First-principles data

Task: estimate the r2SCAN+rVV10 result for tetragonal HfO$_{2}$ (101) with an Ag$_{3}$Sn (100) overlayer.
Answer: minimum atom–atom distance between film and substrate 2.41 angstrom and interfacial dipole energy 0.0702 eV